Calculated properties

When F₆ISbSe₆ (No. 13) is calculated with r²SCAN+rVV10, the nearest neighbours (Sb–F) is 1.89 Å, the nearest neighbours (Se–Se) is 2.31 Å and the nearest neighbours (Se–I) is 2.74 Å.
We ran DFT (r2SCAN) on 6H-perovskite Ba₃LiO₉Os₂ and found that its nearest neighbours (Os–O) is 1.88 Å, its nearest neighbours (Li–O) is 2.17 Å and its nearest neighbours (Ba–O) is 2.89 Å.